Simulation summary

ordered Ta0.25Nb0.75N (space group Pmm2) by SCAN -> calculated direct band gap 0.819 eV
Ce3ZrO8 (space group C2/m), at 10 GPa by PBEsol -> calculated direct band gap 2.177 eV
ZrS2 (space group P21/c) by PBEsol -> calculated direct band gap 0.853 eV
ordered In0.25Ga0.75Se (space group Cm) by HSE06@PBE -> calculated direct band gap 1.408 eV